Formula  Space group  Method  Incompressibility [GPa]
RaCaO2  Pnma  r2SCAN meta-GGA  77
La2MgMoO6  P-1  r2SCAN meta-GGA  154